At the r2SCAN meta-GGA level, trigonal Ba₂₆YO₂₆N (P-3m1) shows a rigidity modulus of 36 GPa and a Young's modulus E of 93 GPa.

According to r2SCAN meta-GGA, orthorhombic Pt₃In₂ (Pnma) has a rigidity modulus of 53 GPa and a Young's modulus E of 144 GPa.

At the r2SCAN+U level, CuRhO2 (P63/mmc) shows a rigidity modulus of 46 GPa and a Young's modulus E of 127 GPa.

At the r2SCAN meta-GGA level, tetragonal NiCu₁₇P₉ (I-4m2) shows a rigidity modulus of 52 GPa and a Young's modulus E of 137 GPa.